At the r²SCAN with spin–orbit coupling + Boltzmann transport with a constant mean free path level, hexagonal InTaSe₂ (P6̄m2, No. 187) (r2SCAN structure) (remark: the same calculation in r2SCAN missed its lab check; the lattice has imaginary phonons at 295 K in one or more functionals) shows an apparent carrier conc. n_Hall at 295 K (from magnitude of avg. RH) of 1.25 ×10²² cm⁻³ and a Hall mobility per nm of mean free path at 295 K of 2.21 cm²/(V s). According to PBE0-D3(BJ)//ωB97X-D3(BJ), the dissociative attachment of a free electron to SiHClBr₂ (gas phase, products SiHClBr⁻ and Br) (remark: not checked against measurements) has a thermodynamic threshold (T = 0 K) of 1.51 eV. According to ωB97M-V//ωB97X-D3(BJ), gaseous RuCp⁻ (quintet, anion of: (cyclopentadienyl)ruthenium) (remark: a ground state's spin is unsure) has an E(triplet) − E(quintet) of 0.14 eV. At the ωB97X-D3(BJ) level, the gas-phase reaction TiCl4 + C6H5OH → Ti(OC6H5)Cl3 + HCl (second reactant: a molecular model of a phenolic hydroxyl; surface modeled: an oxidised carbon mask, or a resist) shows a newly formed Ti–O bond distance in product 1 of 1.73 angstrom, a Ti-O Mayer BO (bond formed, product 1) of 1.08, a partial atomic charge (Hirshfeld) on Ti in product 1 of 0.49 e, a H-Cl distance (new bond, second product) of 1.28 angstrom and a second-product Mayer bond order for the newly created H–Cl bond of 0.99. At the LDA on r²SCAN+rVV10 geometries level, (001)-oriented polar orthorhombic Hf₀.₅Zr₀.₅O₂ (space group Pca2_1) between short-circuited titanium-terminated TiN(111) electrodes (8 cation planes thick, ordered alloy, rock-salt TiN strained to fit the film, abrupt single-domain model, polarization counted from cubic fluorite, with 1 O added for each outermost cation at its top interface, polarized away from the top interface) (remark: not checked against measurements; the film became distorted at an interface; the reference film became distorted at an interface; includes any change in the interface's reconstruction) shows an oxidation energy of the stoichiometric interface (relative to O₂ at 0 K, uncorrected) of -5.28 eV per O added. At the ωB97M-V//ωB97X-D3(BJ) level, the splitting of gaseous CH⁻ into a neutral carbon atom and a singly charged hydrogen anion (remark: not checked against measurements) shows a ΔE_diss(0 K) of 3.93 eV. At the PBE0-D3(BJ)/SMD//B3LYP-D4 level, the aqueous cleavage of the Si-N bond of Si(NH2)2(OH)-NH2 (a cluster model of silicon nitride) by HF (3 further explicit waters, etchant at 1 mol/L, associative path) (remark: this method missed its lab check) shows a Gibbs free energy of association of the separated reactants into the reactant complex at 25 °C of -16.7 kJ mol⁻¹, a free energy of the Si–F bond-forming transition state TS1 relative to the isolated reactants at 25 °C of 12.3 kJ mol⁻¹, a Gibbs energy change from the separated reactants to the first intermediate (adduct) at 25 °C of -50.6 kJ mol⁻¹, a ΔG of the second intermediate vs. separated reactants (adduct, 25 °C) of -49.6 kJ mol⁻¹, a Gibbs energy of the Si–N cleavage transition state (TS2) at 25 °C measured from the reactants at infinite separation of -31.8 kJ mol⁻¹ and a Gibbs free energy change from the separated reactants to the product complex at 25 °C of -90.5 kJ mol⁻¹. At the optB86b-vdW on r²SCAN geometries level, Al impurity in tetragonal tungsten disilicide (I4/mmm, No. 139) (rich limits set by the pure elements or spontaneous vacancies, ignoring other compounds) (remark: not checked against measurements; may not be converged with the cell's size; this route is in doubt) shows a W-rich equilibrium activation enthalpy of interstitial diffusion, with its most stable site as the zero of energy of 7.05 eV and a Si-rich equilibrium activation enthalpy of interstitial diffusion, with its most stable site as the zero of energy of 6.59 eV. According to transition-state theory on HSE06-D3(BJ)//r²SCAN+rVV10 with a ωB97M-V cluster correction, the reaction O-SiH3* + H → O-SiH2* + H2 (hydrogen abstraction by a radical; following O-H* + SiH3(NiPr2) → O-SiH3* + HNiPr2; the grafted Si is bonded to one O of the surface) on α-cristobalite SiO₂(101) with a single-silanol surface concentration of 4.9 × 10¹⁴ cm⁻² (1.63 nm² cell) (remark: not checked against measurements) has a log10 of the barrier-crossing rate in s⁻¹ per vacant site from the gas phase at 100 °C and 1 Torr of 4.6, a log10 of the barrier-crossing rate in s⁻¹ per vacant site from the gas phase at 200 °C and 1 Torr of 4.8, a log10 of the barrier-crossing rate in s⁻¹ per vacant site from the gas phase at 300 °C and 1 Torr of 4.9 and a log10 of the barrier-crossing rate in s⁻¹ per vacant site from the gas phase at 400 °C and 1 Torr of 5.0. According to RPBE//r²SCAN+rVV10, TiO₂(110) (rutile, initially clean) following 1:2 O-to-Cl exchange of 2.6 O/nm² (1.15 nm² cell) (remark: a rebuilt layer, which a real surface needn't reach; sensitive to the slab's thickness) has a shift of the vacuum level from the unmodified surface, relative to the potential deep in the slab of 0.95 eV. According to r²SCAN+rVV10, zinc blende GaN with Zn on 6.25% of the cation sites and compensating vacancies on 2.08% of the N sites (stress-free, one quasi-random Ga45Zn3N47 cell) has a volume per cation site of 22.84 Å^3. At the detailed balance with unit sticking on r²SCAN+rVV10//rev-vdW-DF2 level, SiBr2Cl2 adsorbed on Si-terminated Mo5Si3(110) (remark: the same calculation in rev-vdW-DF2 missed its lab check on binding energies) shows a lg(k_des/s⁻¹) at T = 200 °C of 12.2, a lg(k_des/s⁻¹) at T = 300 °C of 13.0 and a lg(k_des/s⁻¹) at T = 400 °C of 13.4. According to r²SCAN+rVV10, H2 adsorbed on TiN(111), with a full layer of O in the places of the next N, and H on one O in three, carrying the product of O-H* + MoO2Cl2 → O-MoO2Cl* + HCl (0.93 nm² cell) (remark: not checked against measurements; includes a surface proton's move) has an adsorption energy for molecular (undissociated) adsorption, negative if favourable of -0.11 eV. According to PW6B95-D3(BJ)//ωB97X-D3(BJ), the gas-phase reaction TiF₄ + HI → TiF₃I + HF (remark: the same calculation in ωB97M-V missed its lab check on transition metals' reaction enthalpies) has a ΔH of reaction at 298 K of 38.3 kJ mol⁻¹. According to r²SCAN, the As–O complex (As_Si–Oᵢ) in 4H-silicon carbide (in its lowest form at each charge) (remark: not checked against measurements) has a minimum eigenvalue of the elastic dipole tensor P(q = +1), electron chemical potential at the VBM (positive for a defect that expands the host) of 7.1 eV, a middle eigenvalue of the elastic dipole tensor, charge state +1, EF at the valence band maximum (positive for lattice expansion) of 12.5 eV and a P1 in the +1 charge state for EF = Ev (elastic dipole principal values ordered P1 ≥ P2 ≥ P3, positive for dilatation of the crystal) of 32.4 eV. According to r²SCAN+rVV10, wurtzite-type GaN with boron substituted on 4.17% of the cation sites ((0001) film at 0% biaxial strain, one quasi-random Ga46B2N48 cell) has an ECN of Ga of 4.0, a d_mean(Ga), bond length of 1.941 angstrom, an ECN of B of 4.0, a d_mean(B), bond length of 1.656 angstrom, an ECN of N of 3.8 and a d_mean(N), bond length of 1.916 angstrom.